First-principles data

When Ti3AlC2 MAX phase (temperature: 300, doping: 20) is calculated with scattering in proportion to the density of states in r²SCAN, the thermopower at 300 K for electron doping of 10²⁰ cm⁻³ in the DOS scattering model is 7 uV/K and the p-type Seebeck coefficient S (10²⁰ cm⁻³, 300 K, DOS-proportional scattering) is 9 uV/K.